Calculated properties

| formula | system | method | remark | result |
|---|---|---|---|---|
| HfO2:Sr (Pca2₁, 3.12% cation-site substitution, 1.56% of O sites vacant for charge balance) | (001) film at -2% biaxial strain, one quasi-random Hf31SrO63 cell, lowest unconstrained path found for polarization reversal in 32 formula units | HSE06 on r2SCAN+rVV10 geometries | not checked against measurements; the path passes a structure below both polar states | switching barrier 31.6 meV per formula unit |
| wurtzite GaN with Ti on 12.5% of the cation sites and compensating vacancies on 4.17% of the cation sites | stress-free, one quasi-random Ga40Ti6N48 cell, uniform polarization reversal through the layered hexagonal structure | HSE06 on r2SCAN+rVV10 geometries | not checked against measurements | switching barrier 343.5 meV per formula unit |
| polar orthorhombic ZrO2 (space group Pca2_1) with 6.25% of the cations replaced by Al and 3.12% of the anions replaced by F | stress-free, one quasi-random Zr30Al2O62F2 cell, uniform polarization reversal through the tetragonal structure | r2SCAN+rVV10 | not checked against measurements | switching barrier 42.5 meV per formula unit; energy of the reversed state relative to the start, with the dopants left in place 26.5 meV per formula unit; spontaneous polarization (half the charge switched along c) 44.3 μC/cm² |
| polar orthorhombic (Pca21) Hf0.5Zr0.5O2 with Ga on 3.12% of the cation sites, Sc on 3.12% of the cation sites and compensating vacancies on 1.56% of the O sites | stress-free, one quasi-random Hf15Zr15GaScO63 cell, uniform polarization reversal with oxygen crossing the cation planes, through Pbcm | PBEsol | not checked against measurements | switching barrier 136.9 meV per formula unit; energy of the reversed state relative to the start, with the dopants left in place 0.2 meV per formula unit; spontaneous polarization (half the charge switched along c) 67.8 μC/cm² |
| w-Al0.67Sc0.33N:Ga with Ga at 33.3% of cation sites | stress-free, one quasi-random Sc16Al16Ga16N48 cell, uniform polarization reversal through the layered hexagonal structure | r2SCAN | not checked against measurements | switching barrier 161.2 meV per formula unit; energy of the reversed state relative to the start, with the dopants left in place 0.5 meV per formula unit |
| Ca and Zr co-doped wurtzite GaN (8.33% and 8.33% of cation sites, respectively) | stress-free, one quasi-random Ga40Ca4Zr4N48 cell, lowest unconstrained path found for polarization reversal in 48 formula units | r2SCAN+rVV10 | not checked against measurements | switching barrier 92.3 meV per formula unit |
| Pca2_1 HfO2:V with 12.5% V and 3.12% charge-compensating vacancies, both on the cation sublattice | stress-free, one quasi-random Hf27V4O64 cell, uniform polarization reversal with oxygen crossing the cation planes, through Pbcm | PBEsol | not checked against measurements | switching barrier 148.9 meV per formula unit; energy of the reversed state relative to the start, with the dopants left in place 5.5 meV per formula unit; spontaneous polarization (half the charge switched along c) 80.4 μC/cm² |
| Mg and Hf co-doped wurtzite AlN (8.33% and 8.33% of cation sites, respectively) | stress-free, one quasi-random Al40Mg4Hf4N48 cell, lowest unconstrained path found for polarization reversal in 48 formula units | r2SCAN+rVV10 | not checked against measurements | switching barrier 83.2 meV per formula unit |
| Hf0.5Zr0.5O2:Ga (Pca2₁, 6.25% cation-site substitution, 1.56% of O sites vacant for charge balance) | (001) film at 0% biaxial strain, one quasi-random Hf15Zr15Ga2O63 cell, lowest unconstrained path found for polarization reversal in 32 formula units | PBEsol | not checked against measurements | switching barrier 27.8 meV per formula unit |
| w-GaN:B with B at 16.7% of cation sites | (0001) film at +3% biaxial strain, one quasi-random Ga40B8N48 cell, lowest unconstrained path found for polarization reversal in 48 formula units | r2SCAN | not checked against measurements | switching barrier 91.9 meV per formula unit |
| Sc-substituted wurtzite AlN (25% of all cation sites) with substitution limited to every second c-plane cation layer | stress-free, Al36Sc12N48 cell, lowest unconstrained path found for polarization reversal in 48 formula units | r2SCAN | not checked against measurements | switching barrier 75.3 meV per formula unit |
| w-Ga0.75Sc0.25N:La with La at 4.17% of cation sites | stress-free, one quasi-random Ga34Sc12La2N48 cell, lowest unconstrained path found for polarization reversal in 48 formula units | r2SCAN | not checked against measurements | switching barrier 81.6 meV per formula unit |
| ZrO2:Sc (Pca2₁, 6.25% cation-site substitution, 1.56% of O sites vacant for charge balance) | (001) film at 0% biaxial strain, one quasi-random Zr30Sc2O63 cell, uniform polarization reversal with the polar and spacer layers swapping roles | LDA | not checked against measurements | switching barrier 33.4 meV per formula unit; energy of the reversed state relative to the start, with the dopants left in place 13.9 meV per formula unit; spontaneous polarization (half the charge switched along c) 51.6 μC/cm² |
| Hf0.5Zr0.5O2:Sc (Pca2₁, 6.25% cation-site substitution, 1.56% of O sites vacant for charge balance) | (111) film at +3% biaxial strain, one quasi-random Hf15Zr15Sc2O63 cell, uniform polarization reversal through the tetragonal structure | HSE06 on r2SCAN+rVV10 geometries | not checked against measurements | switching barrier 21.7 meV per formula unit |
| w-AlN:Gd with Gd at 8.33% of cation sites | (0001) film at +1% biaxial strain, one quasi-random Al44Gd4N48 cell, uniform polarization reversal through the layered hexagonal structure | PBEsol | not checked against measurements | switching barrier 314.0 meV per formula unit; energy of the reversed state relative to the start, with the dopants left in place 0.6 meV per formula unit |
| polar o-ZrO2 co-doped on the cation sublattice with Y (12.5%) and Mo (6.25%) | stress-free, one quasi-random Zr26Y4Mo2O64 cell, uniform polarization reversal through the tetragonal structure | r2SCAN | not checked against measurements; probably an upper bound | switching barrier 12.3 meV per formula unit |